DFT results

| formula | symmetry | case | theory | result | observed |
|---|---|---|---|---|---|
| ordered CoSi0.25Ge0.75 | R3, no. 146 | - | DFT-r2SCAN | volume 12 Å³ per atom | - |
| ZrWMo2N4 | P2/m | -2% biaxial strain in the (010) plane | DFT-PBEsol | lattice constant a 4.876 Å; lattice constant b 2.948 Å; lattice constant c 5.628 Å; density 10.73 g/cm³; mean distance to the nearest neighbour 2.150 Å; shortest distance from N to its first shell of neighbours 2.113 Å | - |
| Hf2Zr2C3N | R-3m, no. 166 | (0001) plane strained biaxially by -0.5% | DFT-PBEsol | density of states within about 0.2 eV of the Fermi level 0.161 states/eV per atom; energy relative to the unstrained cell 1.142 meV/atom; mean in-plane stress, positive in tension -2.816 GPa | - |
| dhcp Ag | - | initial symmetry P63/mmc | DFT-PBEsol | bulk modulus 118 GPa | Ag (Fm-3m): bulk modulus 100.7 GPa (298 K, isothermal) |
| MgZnGa4O8 | F-43m, no. 216 | - | DFT-r2SCAN | formation energy -2.2 eV per atom | - |
| Ba2BiTaO6 | Pmm2, no. 25 | - | DFT-PBE | volume 18 Å³ per atom | - |
| ordered HgSe0.2Te0.8 | I4/mmm, no. 139 | in the Pb5SeTe4 lattice | revTPSS | calculated band gap 0.0 eV | - |
| ordered Sn0.0625Ge0.3125Si0.625 | P1, no. 1 | -2.4% axial strain in the [010] direction | DFT-PBEsol | energy relative to the unstrained cell 5.667 meV/atom; uniaxial stress, positive in tension -3.492 GPa | - |